Computed values

At the WC level, MnCo3Ga4 (P4/mmm) shows a density of states within about 0.2 eV of the Fermi level of 0.420 states/eV per atom, a spin polarisation near the Fermi level of 0.47 % and a largest spin moment on one atom of 2.511 μB.
According to optPBE-vdW, a (010) film of Ti4Fe2As3 (about 11 Å thick ({10-10} on the underlying hexagonal axes)) has a density of states within about 0.2 eV of the Fermi level of 0.911 states/eV per atom, a spin polarisation near the Fermi level of -18.70 % and a largest spin moment on one atom of 2.265 μB.
At the DFT-LDA level, Ti2ZnAl(110) surface (P4/mmm) (7.9 Å thick film) shows a density of states within about 0.2 eV of the Fermi level of 1.199 states/eV per atom.
According to DFT (r2SCAN), the (100) surface of YIr2GaSi (P4/nmm) (10.2 Å film) has a density of states within about 0.2 eV of the Fermi level of 0.604 states/eV per atom.
At the DFT-LDA level, FeCoSn4 (I422) shows a density of states within about 0.2 eV of the Fermi level of 0.764 states/eV per atom, a spin polarisation near the Fermi level of -37.03 % and a largest spin moment on one atom of 1.678 μB.
At the hybrid DFT (HSE06) level, ScTi2Ru3(101) surface (P4/mmm) (11.7 Å thick film) shows a density of states within about 0.2 eV of the Fermi level of 0.286 states/eV per atom.
According to DFT (PBEsol), Hf4VN4(110) surface (I4/m) (14.6 Å thick film) has a density of states within about 0.2 eV of the Fermi level of 0.459 states/eV per atom.
At the r2SCAN+SOC level, Mg2Ru2P(100) surface (P4/mbm) (12.0 Å thick film) shows a density of states within about 0.2 eV of the Fermi level of 0.370 states/eV per atom.
According to hybrid DFT (HSE06), Fe2Co3Ga(10-10) surface (P-3m1) (6.9 Å thick film) has a density of states within about 0.2 eV of the Fermi level of 0.162 states/eV per atom and a largest spin moment on one atom of 3.433 μB.
According to hybrid DFT (HSE06), the (110) surface of VNi2Al (Fm-3m) (10.1 Å film) has a density of states within about 0.2 eV of the Fermi level of 0.429 states/eV per atom.
According to MS0, LuPb2 (I4/mmm) has a density of states within about 0.2 eV of the Fermi level of 0.845 states/eV per atom and a mean Fermi velocity of 6.662 10⁵ m/s.
At the DFT (PBEsol) level, a (100) film of AuGeTe4 (about 10 Å thick (on the ordered crystal's own axes)) shows a density of states within about 0.2 eV of the Fermi level of 0.613 states/eV per atom.
According to DFT (PBEsol), Ta6CrRu(100) surface (I4/mmm) (8.9 Å thick film) has a density of states within about 0.2 eV of the Fermi level of 0.968 states/eV per atom.
At the hybrid DFT (HSE06) level, Y3IrNi2Al3 (P-62m) shows a density of states within about 0.2 eV of the Fermi level of 0.632 states/eV per atom.
According to DFT (r2SCAN), the (100) surface of YNiSiN (P4/nmm) (9.0 Å film) has a density of states within about 0.2 eV of the Fermi level of 0.570 states/eV per atom.
At the AM05 level, La6GaSn2 (P-62m) shows a density of states within about 0.2 eV of the Fermi level of 1.086 states/eV per atom.
At the hybrid DFT (HSE06) level, VCr7(100) surface (I4/mmm) (6.0 Å thick film) shows a density of states within about 0.2 eV of the Fermi level of 0.642 states/eV per atom.
According to DFT (r2SCAN), Mg2LaAu4Zn(10-10) surface (R-3m) (3.9 Å thick film) has a density of states within about 0.2 eV of the Fermi level of 0.434 states/eV per atom.
At the DFT (r2SCAN) level, the (311) surface of Ag (Fm-3m) (12.2 Å film) shows a density of states within about 0.2 eV of the Fermi level of 0.248 states/eV per atom.
At the DFT (PBEsol) level, NaNiO2(010) surface (Pmmn) (4.5 Å thick film) shows a density of states within about 0.2 eV of the Fermi level of 0.702 states/eV per atom.
At the hybrid DFT (HSE06) level, BaCu2Al(10-10) surface (R-3m) (3.7 Å thick film) shows a density of states within about 0.2 eV of the Fermi level of 0.519 states/eV per atom.
According to HISS, Ba2YS3(11-20) surface (P-3m1) (12.5 Å thick film) has a density of states within about 0.2 eV of the Fermi level of 0.394 states/eV per atom.
At the BLYP level, TiVWMn(110) surface (F-43m) (10.6 Å thick film) shows a density of states within about 0.2 eV of the Fermi level of 1.210 states/eV per atom.
According to hybrid DFT (HSE06), the (110) surface of CaIrP (I41md) (11.7 Å film) has a density of states within about 0.2 eV of the Fermi level of 0.262 states/eV per atom.